Simulation summary

Nb4AlC3 (P63/mmc) by r2SCAN => unit-cell parameter a 3.142 angstrom, lattice parameter c 24.284 angstrom; vs experiment: a = 3.123, c = 24.109 Å (413 MAX phase)
lanthanum-doped wurtzite AlN (8.33% of cation sites), (0001) film at +3% biaxial strain, one quasi-random Al44La4N48 cell by PBEsol (remark: not checked against measurements) => a lattice parameter 3.282 angstrom, lattice constant c 4.964 angstrom
rutile TiO2 with 4 Sc for Ti and 2 O vacancies in 8 formula units, lowest arrangement found, stress-free, space group P1, the ideal rutile cell's axes a ≤ b by PBEsol (remark: not checked against measurements; the rutile cell is probably only metastable) => unit cell parameter a 4.274 angstrom, unit-cell edge length b 4.899 angstrom, lattice parameter c 3.149 angstrom, formula-unit volume 32.88 Å3, maximum deviation of the cell angles from 90° 3.5 °
Ba-substituted perovskite SrTiO₃ (3 Ba on Sr sites per 4 formula units), lowest arrangement found, (110) film at 0% biaxial strain, space group Pm, pseudocubic axes a ≤ b by r2SCAN+rVV10 (remark: not checked against measurements; for one orientation of the dopants) => unit cell parameter a 3.980 angstrom, unit-cell edge length b 3.980 angstrom, lattice parameter c 3.978 angstrom, formula-unit volume 63.03 Å3, mean octahedron–anion–octahedron bond angle 172.9 °, maximum deviation of the cell angles from 90° 0.1 °
B3-type GaN with cation-site occupancies of 8.33% Mg and 8.33% Hf, stress-free, one quasi-random Ga40Mg4Hf4N48 cell by PBEsol (remark: not checked against measurements) => a lattice parameter 4.551 angstrom
rutile TiO₂ with 2 Ti replaced by Al and 1 oxygen vacancy in a supercell of 16 formula units, lowest arrangement found, (101) film at 0% biaxial strain, space group Fmm2, the ideal rutile cell's axes by LDA (remark: not checked against measurements; functionals give different space groups; for one orientation of the dopants) => unit cell parameter a 4.536 angstrom, unit-cell edge length b 4.536 angstrom, lattice parameter c 2.912 angstrom, formula-unit volume 29.96 Å3, maximum deviation of the cell angles from 90° 1.1 °
boron-doped Al₀.₇₅Sc₀.₂₅N, hexagonal BN-like polymorph with planarity enforced, 4.17% cation-site doping, stress-free, one quasi-random Al34Sc12B2N48 cell by r2SCAN (remark: not checked against measurements) => a lattice parameter 3.352 angstrom, lattice constant c 4.326 angstrom
rock salt-type Al₀.₈₃Sc₀.₁₇N:Y (16.7% of cations), stress-free, one quasi-random Al32Sc8Y8N48 cell by PBEsol (remark: not checked against measurements) => a lattice parameter 4.303 angstrom